Compound, Space group, Case, Theory, Remark, Result, measured
Ca2NiPd2, Cmce, -, r²SCAN, -, bulk modulus B 78 GPa, -
Sc7In3N2, I4/mmm, temperature: 300, Boltzmann equation in the hybrid HSE06, -, "mean phonon Γ/ω (HSE06, 300 K) 0.7 %; off-diagonal fraction κ_OD/κ_L at 300 K from phonon Boltzmann transport at the HSE06 level 1.59 %", -
(0001) W5N6 surface, P63/mcm, -, r²SCAN+rVV10, -, E_surf 2.9 J/m^2, -
Dy9Al5S21, R3, -, DD-r²SCANH, 4f levels left out, calculated band gap 3.8 eV, -
protoenstatite (MgSiO3), -, -, r²SCAN, -, bulk modulus B 116 GPa, "bulk modulus 112 GPa (protoenstatite, 298 K, adiabatic)"
antiperovskite Ca3BiN, Pm-3m, -, Boltzmann equation in r²SCAN, -, "ratio of coherence conductivity κ_c to total lattice thermal conductivity κ_L at 300 K (BTE with the r2SCAN functional) 5.38 %; κ_L anisotropy (max/min) at 300 K from the r²SCAN phonon BTE 1.00; κ_lat along the lowest-conductivity axis (T = 300 K, BTE, r²SCAN) 5.12 W/(m·K); r2SCAN BTE mode-averaged phonon linewidth normalized by frequency at 300 K 2.06 %; average lattice thermal conductivity at 300 K from the Boltzmann transport equation with r2SCAN 5.12 W/(m·K)", -
BiMg2GaN4, Pmn21, -, r²SCAN, -, volume per atom 13 Å3/atom, -
ScNbGe, I4/mmm, -, r²SCAN, -, calculated band gap 0.0 eV, -